Computed values

MACE-MPA-0 (machine-learned potential) gives vanadium at the molybdenum position in TiMoCoAl$_5$ (No. 123) (1 out of 4) an energy of substitution of 0.15 eV.
PBEsol gives phosphorus at the sulfur position (PS) (site 1 of 3) in Be$_2$Zn$_4$S$_3$Se$_3$ (No. 1) (1 out of 9) (remark: doubtful: the moment doesn't fit the electron count, so bands are partly filled on this k-mesh) a cell spin magnetic moment of 0.530 Bohr magnetons and a largest local spin magnetic moment μ$_{spin}$ of 0.093 Bohr magnetons.